zinc-blende InP (#216), Cl dopant on a P site (Cl(P)), neutral charge state, relaxed off-site Cl, interstitial-vacancy-like configuration / r²SCAN / Cl off-centering distance d_off 1.09 Å